Simulation summary

| Formula | Symmetry | Method | DOS at the Fermi level [per eV per atom] |
|---|---|---|---|
| Ba-Ni-Sn compound Ba2NiSn6 | P-3m1, trigonal | r2SCAN | 0.38 |
| Pt8GaAl2 | Immm | r2SCAN | 0.42 |